First-principles data

According to DFT-PBEsol, In$_{4}$N$_{3}$BrCl$_{2}$ in Cm (remark: doubtful: the cell and its end members may not have kept one structure) has an energy relative to the composition-weighted average of In$_{4}$N$_{3}$Cl$_{3}$ and In$_{4}$N$_{3}$Br$_{3}$ in their Cm forms of -1.053 meV per atom.